Calculated properties

ωB97M-V//r²SCAN+rVV10 gives AlMe2Cl adsorbed on AlN(0001), with NH2 on three in four of the top Al atoms and NH3 on the rest (adsorbed without dissociation, 1.00/nm²) (remark: not checked against measurements; the slab has an unscreened polarization field) an adsorption energy relative to ½ [AlMe2Cl]2 of -0.73 eV.